Simulation summary

1. monoclinic HfO2 [P21/c], Hf-site Ir, minimum-energy configuration at every charge state: r2SCAN meta-GGA (remark: the supercell may bias an open shell's anisotropy; not checked against measurements) slope of the defect formation energy versus biaxial strain in the (001) plane (tensile positive) for charge state 0 73 meV/%, ∂E_form/∂ε for [100] uniaxial loading with free lateral relaxation, tensile strain positive, charge 0 -8 meV/%
2. gaseous VI3: ωB97M-V//PBE0-D3(BJ) spin multiplicity 2S+1 of the electronic ground state 3
3. an extra Na atom in organosilicate glass (SiCOH) with one methyl group to three Si, charge +1, Fermi level at mid-gap, mean over cells' lowest sites: PBEsol on r2SCAN geometries (remark: not checked against measurements; the glass is a bond-switching model) formation energy with μ_Na = E(bulk Na) -1.29 eV, solution energy relative to a free sodium atom -2.45 eV
4. H-terminated Si(001)-(2×1), reaction Ge2H6(g) + H* → GeH3* + GeH4(g) (exchange with a surface group; the molecule's Ge atom gives one of its own H atoms to the leaving group, and takes the surface's) at a surface Ge atom next to Ge, 2.36 nm² simulation cell: rev-vdW-DF2//r2SCAN+rVV10 (remark: not checked against measurements) E_ads before reaction (negative = bound) -0.34 eV, overall reaction energy, from separated reactants to separated products -0.29 eV, reaction energy from separated reactants to adsorbed products, before desorption -0.50 eV, energy needed to release the adsorbed product into the gas phase 0.21 eV